Simulation summary

r2SCAN+D3(BJ) gives SbN (C2/m, No. 12) a theoretical bandgap energy of 1.5 eV.
r²SCAN predicts that Cu2InAlTe4 (I-4) has a m$_{e}$* of 0.11 m₀.
PBEsol gives InGaAl2Sb2As2 (Cm, No. 8) (+2.4% [010] uniaxial strain) a volume per atom of 27 A^3/atom.
vdW-DF-cx gives SrLaAg$_{2}$Sn$_{2}$ (P$\bar{3}$m1, No. 164) a heat of formation of -0.6 eV per atom.
LDA gives MgZn2S2Se (I-4m2) a reciprocal of the direction-averaged inverse hole effective mass of 0.411 m₀, a G$_{VRH}$ of 23.85 GPa, a Hill Young's modulus E$_{H}$ of 64.75 GPa, an elastic stiffness c11 of 118.2 GPa and an elastic stiffness c12 of 43.91 GPa.
r²SCAN gives La4Se3S3 (Pmc21) a volume per atom of 27 A^3/atom.
r²SCAN gives CoPt$_{2}$Ni (P2/m, No. 10) a volume per atom of 13 A^3/atom.
PET-MAD-S 1.6 (machine-learned potential) predicts that BaMgSe$_{2}$ (R3m, No. 160) has a G$_{VRH}$ of 27.73 GPa, a Hill Young's modulus E$_{H}$ of 70.24 GPa, an elastic stiffness c11 of 83.24 GPa, an elastic stiffness c12 of 37.21 GPa, an elastic stiffness c13 of 23.96 GPa and an elastic stiffness c33 of 115.7 GPa.